Computed values

The reaction O-[C8H11O2Si]* + HfCp(NMe2)3 → O-Hf(C5H5)(NMe2)2* + [C8H11O2Si]NMe2* (HfCp(NMe2)3 = (cyclopentadienyl)tris(dimethylamido)hafnium) at a full inhibitor layer of trimethoxy(phenyl)silane (bound by SiPh(OMe)3 + H* → SiC8H11O2* + CH4O; 2.5 per nm²), less one molecule per cell, on amorphous HfO<sub>2</sub> with 6.7 OH per 100 Å² of surface (lateral cell area: 1.19 nm²) was studied in HSE06-D3(BJ)//r2SCAN+rVV10 (remark: not checked against measurements; an unconfirmed saddle; one patch of a glass that a learned potential made; other bonds change too; the reference layer relaxed to a lower form), where its energy of the transition state with respect to the separated reactants equals 1.22 eV and its surface reaction barrier starting from the adsorbed state equals 2.37 eV.
The reaction MoCl5 → MoCl4* + Cl* at a full inhibitor layer of aniline (bound by aniline → C6H6N* + ½ H2; 3.9 per nm²) on clean Cu(100) surface (surface cell area 1.01 nm², p = 10 Pa) was studied in transition-state theory on r2SCAN+rVV10 (remark: not checked against measurements; from a constrained structure, not a true saddle; the adsorbed precursor is ionized, so this holds only at about one per cell; the inhibitors move aside, over an unknown barrier; the product can fall back, so it assumes a further step that takes 1 s; the top may be a constrained point on the way into the layer; with estimated vibrations), where its log10 of the net turnover frequency in s⁻¹ at 250 °C, neglecting competing reactions equals 0.5, its log10 of the net turnover frequency in s⁻¹ at 400 °C, neglecting competing reactions equals 0.1 and its log10 of the net turnover frequency in s⁻¹ at 550 °C, neglecting competing reactions equals -2.0.